Formula & Space group & Functional & Remark & Highest zone-center phonon frequency [cm-1] \\
\hline
Zr$_{2}$ZnN & R3m, rhombohedral & PBEsol & without LO-TO splitting & 537 \\